PBEsol gives TiNiGe2Si2 (space group C2) (at 5 GPa) a maximum first-shell bond length around titanium of 2.730 Å and a (V − V0)/V0 of -3.637 %.

PBE gives ordered Zr₀.₂₅Ti₀.₇₅Si (space group Cc, monoclinic) (-0.75% isotropic strain within the (001) plane) a maximum first-shell bond length around titanium of 2.862 Å and a lattice strain Δd/d0 of the (001) planes of 0.373 %.